## InAlBSb3 (Imm2), (010) surface, 8.3 Å film
PBEsol results
density of states within about 0.2 eV of the Fermi level: 0.189 states/eV per atom